Measurements on SnK2Br6 (phase not stated) find a formation enthalpy of -1218 kJ/mol, or -1.4026 eV/atom (298 K). r²SCAN+rVV10 gives tetragonal SnK2Br6 (P4/mnc) a formation enthalpy of -1.36 eV per atom.